Calculated properties

Calculations on HgBiAs(11-20) surface [P3m1, #156] (slab thickness = 4.1 Å) with HISS+SOC (remark: doubtful: this k-mesh is coarse for a metal) yield a VBM depth below vacuum of 4.83 eV.
With DFT (r2SCAN), we obtain for ordered Ga0.2Al0.8As(100) surface [I-4m2, #119] (slab thickness = 6.0 Å) a VBM depth below vacuum of 5.57 eV.
With HISS, we obtain for the (001) surface of RbBeI3 [C2/m] (12.0 Å film) a VBM depth below vacuum of 6.78 eV.
With hybrid DFT (HSE06), we obtain for BaScAuS3(010) surface [P21/m, #11] (slab thickness = 5.9 Å) a VBM depth below vacuum of 5.08 eV.
With DFT (r2SCAN), we obtain for ordered Hg0.5Zn0.5Se0.5Te0.5(11-20) surface [P3m1, #156] (slab thickness = 4.3 Å) a VBM depth below vacuum of 5.77 eV.
With HISS, we obtain for ordered AlP0.25As0.25Sb0.5(11-20) surface [P3m1, #156] (slab thickness = 8.3 Å) a VBM depth below vacuum of 5.72 eV.
Calculations on InSnBr3(11-20) surface [R-3, #148] (slab thickness = 7.8 Å) with hybrid DFT (HSE06) yield a VBM depth below vacuum of 5.74 eV.
Calculations on half-Heusler TiRhSb(110) surface [F-43m, #216] (slab thickness = 8.6 Å) with BEEF-vdW yield a VBM depth below vacuum of 4.44 eV.
With HISS, we obtain for RuAsSe(010) surface [P21/c, #14] (slab thickness = 9.1 Å) a VBM depth below vacuum of 4.88 eV.
Calculations on Sr5CaO6(010) surface [C2/m, #12] (slab thickness = 10.8 Å) with DFT (r2SCAN) yield a VBM depth below vacuum of 3.15 eV.
With hybrid DFT (HSE06), we obtain for the (11-20) surface of NaGaSi [P63/mmc] (4.1 Å film) a VBM depth below vacuum of 3.53 eV.
Calculations on a sheet of Hf2VSnS8 [P2/m] (2 layers) with r2SCAN+D3(BJ) yield a VBM depth below vacuum of 6.50 eV.
Calculations on BaSnNb2O8(100) surface [C2/m, #12] (slab thickness = 13.5 Å) with DFT (r2SCAN) yield a VBM depth below vacuum of 6.15 eV.
Calculations on Rb2NaAs(11-20) surface [P63/mmc, #194] (slab thickness = 10.8 Å) with DFT (r2SCAN) yield a VBM depth below vacuum of 2.58 eV.
Calculations on the (010) surface of Si4C3Ge [Pmc21] (11.3 Å film) with EV93 yield a VBM depth below vacuum of 4.72 eV.
Calculations on La2CrO6(001) surface [C2/c, #15] (slab thickness = 12.0 Å) with r2SCAN+rVV10 yield a VBM depth below vacuum of 5.18 eV.
Calculations on Si2CGe(100) surface [Fmm2, #42] (slab thickness = 7.0 Å) with TM yield a VBM depth below vacuum of 4.98 eV.
With TASK, we obtain for a (110) slab of Rb2TeO2F4 (~10 Å slab cut parallel to {10-10} of the hexagonal parent structure, with Cs occupying the outermost Rb sites) a VBM depth below vacuum of 5.57 eV.
With DFT (r2SCAN), we obtain for HfFeGe(001) surface [P4/nmm, #129] (slab thickness = 6.2 Å) a VBM depth below vacuum of 3.50 eV.
Calculations on ordered In0.4Ga0.6As0.6Sb0.4(100) surface [Imm2, #44] (slab thickness = 8.5 Å) with HLE16 yield a VBM depth below vacuum of 5.97 eV.
Calculations on the (100) surface of GaAl4PSb4 [Imm2] (8.5 Å film) with hybrid DFT (HSE06) yield a VBM depth below vacuum of 5.41 eV.
With DFT (LDA), we obtain for a two-dimensional structure of MnC2O6 [R-3, #148] (number of layers: 1) a VBM depth below vacuum of 8.09 eV.
Calculations on CsMgI3(10-10) surface [P63/mmc, #194] (slab thickness = 7.0 Å) with DFT (r2SCAN) yield a VBM depth below vacuum of 5.55 eV.
With WC, we obtain for Rb2KTcO4(100) surface [I-4, #82] (slab thickness = 9.5 Å) a VBM depth below vacuum of 2.51 eV.
With BEEF-vdW, we obtain for the (110) surface of Cu2CdSiS2Se2 [Fmm2] (8.3 Å film) a VBM depth below vacuum of 5.73 eV.
With PBEsol+D3(BJ), we obtain for PbBrI(100) surface [Pnma, #62] (slab thickness = 8.7 Å) a VBM depth below vacuum of 5.63 eV.
Calculations on ordered In0.5Ga1.5NSb(11-20) surface [R3m, #160] (slab thickness = 5.7 Å) with DFT-PBEsol yield a VBM depth below vacuum of 4.50 eV.
With DFT (LDA), we obtain for Ca2CdSb2(100) surface [Cmc21, #36] (slab thickness = 9.2 Å) a VBM depth below vacuum of 4.27 eV.
With DFT-PBEsol, we obtain for Cd2ZnSeTe2(100) surface [Cmc21, #36] (slab thickness = 19.8 Å) a VBM depth below vacuum of 5.33 eV.
With HISS, we obtain for ZnTa2O6(100) surface [Imm2, #44] (slab thickness = 11.3 Å) a VBM depth below vacuum of 8.51 eV.
With rSCAN, we obtain for wurtzite-derived BeSiN2(010) surface (slab thickness = 5.7 Å) a VBM depth below vacuum of 6.91 eV.
Calculations on a two-dimensional structure of SnTeS4 [P2/m, #10] (number of layers: 1) with PBEsol+D3(BJ) yield a VBM depth below vacuum of 5.91 eV.